Crystal, System, Method, Remark, Result
bimolecular oxidative-addition reaction between RhCl(CO)(g) and CH₃CH₂I(g) producing Rh(C₂H₅)ClI(CO)(g), -, PW6B95-D3(BJ)//ωB97X-D3(BJ), the same calculation in ωB97M-V missed its lab check on activation energies; backside and radical paths weren't searched, "activation enthalpy at 298 K (from separated reactants, triplet path) 29.3 kJ/mol"
gas-phase reaction PEt3 + NH3 → PEt2(NH2) + C2H6, -, PBE0-D3(BJ), not checked against measurements; the barrier from the reactants' complex may be much higher, "activation enthalpy at 298 K (one step, from separated reactants) 274.8 kJ/mol; activation entropy at 298 K and 1 bar (one step, from separated reactants) -153 J/(mol K)"
gas-phase insertion Si(CH3)3(N(CH3)2) + SiF2 → CH3N(CH3)Si(CH3)2SiF2CH3, -, PBE0-D3(BJ)//ωB97X-D3(BJ), the same calculation in ωB97M-V missed its lab check on activation energies, "activation enthalpy at 298 K (from separated reactants, singlet path) 91.8 kJ/mol"
gas-phase reaction SiMe3(NEt2) + NH3 → SiMe3(NH2) + HNEt2, -, r2SCAN-D4//PBE0-D3(BJ), not checked against measurements; the barrier from the reactants' complex may be much higher, "activation enthalpy at 298 K (one step, from separated reactants) 128.6 kJ/mol"
the gas-phase reaction Ru(EtCp)(dmpd) + H2 → Ru(dmpd)H + EtCpH, "dmpd: 2,4-dimethylpentadienyl", CCSD(T)//PBE0-D3(BJ), not checked against measurements; the saddle lies below the separated products; oxidative addition wasn't searched, "activation enthalpy at 298 K (one step, from separated reactants) 194.3 kJ/mol"
gas-phase reaction PtMe2(cod) + HF → PtMeF(cod) + CH4, "cod: 1,5-cyclooctadiene", PBE0-D3(BJ), not checked against measurements; the barrier from the reactants' complex may be much higher, "activation enthalpy at 298 K (one step, from separated reactants) 76.1 kJ/mol; activation entropy at 298 K and 1 bar (one step, from separated reactants) -144 J/(mol K)"
gas-phase reaction HfCp2Cl2 + Si(O)(OSiH3)2 → Hf(OSi(OSiH3)2(cyclo[CHCHCHCHCH]))CpCl2, "second reactant: a molecular model of a silanone, which is an Si=O; surface modeled: silica", PBE0-D3(BJ)//ωB97X-D3(BJ), not checked against measurements, "activation enthalpy at 298 K (from separated reactants, singlet path) 33.0 kJ/mol"
gas-phase insertion Pt(CH3)2(cod) + SiCl2 → Pt(SiCl2CH3)(CH3)(cod), "cod: 1,5-cyclooctadiene", ωB97M-V//ωB97X-D3(BJ), this method missed its lab check on activation energies, "activation enthalpy at 298 K (from separated reactants, singlet path) -44.7 kJ/mol"
the gas-phase reaction Sc(Me-amd)Cp2 → Sc(CH3NC(CH2)NCH3)Cp + CpH, "Me-amd: N,N'-dimethylacetamidinate", ωB97M(2)//PBE0-D3(BJ), the same calculation in ωB97M-V missed its lab check on main-group barriers; the saddle lies below the separated products, activation enthalpy at 298 K (one step) 237.7 kJ/mol
gas-phase reaction GaMe2(OiPr) + HF → GaMeF(OiPr) + CH4, -, r2SCAN-D4//PBE0-D3(BJ), not checked against measurements; the barrier from the reactants' complex may be much higher, "activation enthalpy at 298 K (one step, from separated reactants) 12.5 kJ/mol"
gas-phase reaction GeCl₄ + N₂H₄ → GeCl₃NHNH₂ + HCl, -, CCSD(T)//ωB97X-D3(BJ), "the same calculation in ωB97M-V missed its lab check on activation energies; its basis overbinds saddles with such heavy atoms, so the barrier is probably too low", "activation enthalpy at 298 K (from separated reactants, singlet path) 49.5 kJ/mol"
gas-phase reaction WF6 + B(OH)(OSiH3)2 → W(OB(OSiH3)2)F5 + HF, second reactant: a molecular model of boron's hydroxyl; surface modeled: silica, ωB97M-V//ωB97X-D3(BJ), not checked against measurements, "activation enthalpy at 298 K (from separated reactants, singlet path) 79.3 kJ/mol"
gas-phase reaction Hf(CH3O)3Cp + SiH3NHSiH3 → Hf(N(SiH3)2)(CH3O)2Cp + CH3OH, second reactant: a molecular model of an imide bridge; surface modeled: silicon nitride, PW6B95-D3(BJ)//ωB97X-D3(BJ), not checked against measurements; the saddle lies below the separated products, "activation enthalpy at 298 K (from separated reactants, singlet path) 23.2 kJ/mol"
gas-phase reaction Sn(OiPr)4 → Sn(OH)(OiPr)3 + propene, -, ωB97M-V//PBE0-D3(BJ), not checked against measurements, activation enthalpy at 298 K (one step) 246.5 kJ/mol; Gibbs energy of activation at 298 K and 1 bar (one step) 240 kJ/mol; Gibbs energy of activation at 500 K and 1 bar (one step) 236 kJ/mol; Gibbs energy of activation at 700 K and 1 bar (one step) 231 kJ/mol
the gas-phase reaction AlH2Et → AlH3 + C2H4, -, PBE0-D3(BJ), the same calculation in ωB97M-V missed its lab check; the saddle lies below the separated products, activation enthalpy at 298 K (one step) 111.4 kJ/mol; activation entropy at 298 K and 1 bar (one step) -22 J/(mol K)
gas-phase reaction Zr(iPr)Cl3 → ZrHCl3 + propene, -, ωB97M(2)//PBE0-D3(BJ), not checked against measurements; the saddle lies below the separated products, activation enthalpy at 298 K (one step) 118.6 kJ/mol